diamond cubic elemental silicon (Fd-3m, No. 227), Al at an interstitial site, q = +2, 1 unpaired spin, defect density 1e20 cm⁻³, without phonon-carrier scattering; r2SCAN + T-matrix and Boltzmann transport (remark: this method missed its lab check on dopants that give free carriers; leaves out scattering by the defect's spin or reorientation); lattice thermal conductivity (LTC) at T = 200 K: 176 W/m-K; lattice thermal conductivity (LTC) at T = 400 K: 81.4 W/m-K; lattice thermal conductivity (LTC) at T = 600 K: 54.1 W/m-K
cubic diamond (carbon), substitutional Re, q = +1, S = 2/2, without phonon–carrier scattering, n_def = 1×10²⁰ cm⁻³; r2SCAN + T-matrix and Boltzmann transport (remark: this method missed its lab check on dopants that give free carriers; leaves out scattering by the defect's spin or reorientation); lattice thermal conductivity (LTC) at T = 200 K: 444 W/m-K; lattice thermal conductivity (LTC) at T = 400 K: 400 W/m-K; lattice thermal conductivity (LTC) at T = 600 K: 375 W/m-K